Computed values

Compound  System  Functional  Remark  Ground-state N partial charge from intrinsic atomic orbitals [e]
a-Al2O3 on a-InGaZn4O7  added N atom (bonded to 2 O at 1.33 to 1.34 Å and 1 Zn at 2.04 Å; 1.6 Å into the amorphous InGaZn4O7 from the interface) at N on O's site with added H (charge +5; spin moment 1 μB; 1.1 Å into the amorphous InGaZn4O7 from the interface) in a stack  HSE  one small model of the interface; includes a wider rearrangement of the stack; atoms move off their sites  -0.02